compound & space group & expt. & method & density [g/cm3] & signed distance to the hull of all other phases (positive above) [meV/atom] & E_coh [eV atom⁻¹] \\
\hline
lithium bisulfide & No. 26 & LiHS (P42/mmc): density = 1.38 g/cm³ & DFT-PBE & 1.38 & -23 & 3.09 \\
BaLaCuTe3 & No. 63 & - & r2SCAN+rVV10 & 6.05 & -1 & 4.54 \\
SrAu2(CN)4 & No. 123 & - & DFT (r2SCAN) & 4.93 & 245 & 5.41 \\
SiSe2 & Ibam & density = 3.65 g/cm³; SiSe2 (phase not stated): cohesive energy = 3.61 eV per atom (heats of formation) & DFT (r2SCAN) & 3.37 & 9 & 3.76 \\